1. In4N3Sb (space group Pm): MS2 (remark: doubtful: it includes the strain energy of another functional's geometry) ΔHf 0.26 eV atom⁻¹
2. GaIn5P6 (space group C222, no. 21): PBEsol ΔHf -0.23 eV atom⁻¹
3. IrV (space group Cmcm, no. 63): HSE06 ΔHf -0.69 eV atom⁻¹
4. ordered In0.5Al0.5Sn (space group P4/mmm, no. 123): PET-OMAD-S (machine-learned potential) (remark: doubtful: it relaxed to a cell whose proportions differ from the given one's by over 8%) ΔHf 0.06 eV atom⁻¹
5. ZrTe (space group P-6m2): AM05 ΔHf -0.98 eV atom⁻¹
6. In2Ga3AlNP5 (space group Cm): PBEsol ΔHf -0.29 eV atom⁻¹
7. Mg5Cd3C4 (space group P-43m): r2SCAN ΔHf 0.44 eV atom⁻¹
8. BiRbO2 (space group C2/c, no. 15): MACE-MPA-0 (machine-learned potential) ΔHf -1.49 eV atom⁻¹
9. TaGaSr2O6 (space group C2/m, no. 12): r2SCAN ΔHf -3.08 eV atom⁻¹
10. Ru2PtNi (space group Cmmm): AM05 ΔHf 0.15 eV atom⁻¹
11. Na3Fr2Br2Cl3 (space group Cm, no. 8): PBEsol ΔHf -1.79 eV atom⁻¹
12. PbAlP (space group R3m, no. 160): revTPSS (remark: doubtful: it includes the strain energy of another functional's geometry) ΔHf -0.15 eV atom⁻¹
13. Ag3BiTe4 (space group C2/m): HSE06 ΔHf -0.09 eV atom⁻¹
14. GaAl2BAs4 (space group Amm2): PBEsol ΔHf -0.15 eV atom⁻¹
15. SrMgIn2Zn2 (space group P-3m1): AM05 ΔHf -0.20 eV atom⁻¹
16. GeSiCSn (space group R3m): LDA ΔHf 0.41 eV atom⁻¹
17. In4NSb2As (space group Pm, no. 6): r2SCAN ΔHf -0.08 eV atom⁻¹
18. Ge2BiSbTe5 (space group Cm, no. 8): optB88-vdW (remark: doubtful: it includes the strain energy of another functional's geometry) ΔHf -0.09 eV atom⁻¹
19. Mg2Cd (space group C2/c): r2SCAN ΔHf -0.07 eV atom⁻¹
20. Cd4MgS2Se3 (space group R3m, no. 160): PET-OMAD-S+D3(BJ) (machine-learned potential) ΔHf -0.70 eV atom⁻¹
21. GePb2Te3 (space group P-3m1): PBEsol ΔHf -0.26 eV atom⁻¹
22. HgRh2Nb (space group I4/mmm, no. 139): BEEF-vdW ΔHf -0.15 eV atom⁻¹
23. MoV4C4 (space group I4/m, no. 87): r2SCAN ΔHf -0.57 eV atom⁻¹
24. TaMo2Si3 (space group Amm2, no. 38): PBEsol ΔHf -0.24 eV atom⁻¹